formula & symmetry & method & result \\
\hline
orthorhombic Al$_{3}$Co$_{2}$Ir & Cmmm, #65 & optB86b-vdW & volume 12.2 Å³/atom \\
Mg3Zn4S7 & R3m & DFT (r2SCAN) & lowest optical phonon at the zone centre (negative if imaginary) 37.01 cm⁻¹; mean lattice thermal conductivity at 300 K 15.34 W/(m K); lattice thermal conductivity across the c axis at 300 K 17.41 W/(m K); mean lattice thermal conductivity at 300 K with a single isotope of each element 16.03 W/(m K) \\